DFT results

- [Cr(C₂H₇NO)(C₂H₈NO)(OH)(H₂O)₂]³⁺(aq), octahedral, quartet, ligand bound by 2 alcohol OH and 1 amine N, protonated at amine N and coordinated alcohol O ×2; ligand, in any protonation state: ethanolamine: ωB97M-V/SMD//B3LYP-D4 with no outer waters integrated spin density on Cr 2.94